| formula | symmetry | system | observed | theory | remark | result |
|---|---|---|---|---|---|---|
| MgNbWO6 | P21212 | - | - | r2SCAN+U | - | incompressibility 160 GPa |
| Na4CaOs3O12 | P3 | - | - | DFT (r2SCAN) | - | net magnetic moment μ 0.00 μB per atom |
| ThVN2 | Pnma | - | - | DFT (r2SCAN) | - | mean atomic volume 13.1 Å³ per atom |
| Mg30HgZnSe31 | Pm | - | - | r2SCAN+rVV10 | - | E_form -1.39 eV atom⁻¹ |
| SO2F2 | Fmm2 | - | - | r2SCAN+rVV10 | - | net magnetic moment μ 0.00 μB per atom |
| La7O7(O3)(O2)3 | Cm | - | - | DFT (r2SCAN) | the magnetic order is undecided | net magnetic moment μ 0.04 μB per atom |
| GaN | P6cc | (10-10) surface plane | - | DFT (r2SCAN) | - | surface energy γ 0.94 J m⁻² |
| Ca2PdO3 | Immm | - | - | DFT (r2SCAN) | - | E_form -2.33 eV atom⁻¹ |
| La4Ni2ThTe8 | I-4 | - | - | r2SCAN+rVV10 | - | shear modulus of elasticity 30 GPa; Young's modulus (Y) 77 GPa |
| Zr4O6(OH)4·H2O | Cc | - | - | DFT (r2SCAN) | - | E_form -2.54 eV atom⁻¹ |
| CaLaCoNiAl4 | P21/m | - | - | DFT (PBEsol) | - | mean atomic volume 18.2 Å³ per atom |
| PbBAsO5 | P31 | - | - | DD-RSH-CAM with spin-orbit coupling | - | computed E_gap 6.35 eV |
| Tl8Al4Si2Te3Se11 | P1 | - | - | r2SCAN+rVV10 | - | E_form -0.62 eV atom⁻¹ |
| AsO | P3m1 | - | - | DFT (r2SCAN) | - | mean atomic volume 24.9 Å³ per atom |
| V2O5 | C2/m | (001) surface | V2O5 (Pmmn): electron affinity 6.46 eV | r2SCAN+rVV10 | - | semi-local DFT electron affinity (EA) 6.83 eV; semilocal IP 8.80 eV |
| LiIn5Se8 | P-42m | - | - | DFT (r2SCAN) | - | electronic contribution to the dielectric constant from r2SCAN 6.57 |
| LaBi7Sc7SbO24 | R3 | - | - | DFT (r2SCAN) | - | mean atomic volume 13.9 Å³ per atom |
| Ba4Bi2O | I4mm | element: Ba | - | r2SCAN, initial state alone | - | average Ba 3d5/2 binding energy in the initial-state approximation 779.23 eV; span of 3d5/2 core-level energies over all barium sites without final-state effects 0.89 eV |
| PaRhIr2Au2 | C2/m | - | - | DFT (LDA) | - | net magnetic moment μ 0.00 μB per atom |
| ZnIn2Te4 | I-4 | - | smallest direct gap 1.87 eV (reflectivity) | hybrid DFT (HSE06) | - | computed direct band gap 1.73 eV |
| BaLaS2 | R-3m | (10-17) surface | - | DFT (r2SCAN) | - | surface energy γ 0.68 J m⁻² |
| Ca2AcPI4 | P21/m | - | - | DFT (r2SCAN) | - | mean atomic volume 39.8 Å³ per atom |
| Sc6Nb3C8 | P-1 | - | - | DFT (r2SCAN) | - | E_form -0.72 eV atom⁻¹ |
| CaB6O10 | P213 | - | - | DFT (r2SCAN) | - | E_form -2.68 eV atom⁻¹ |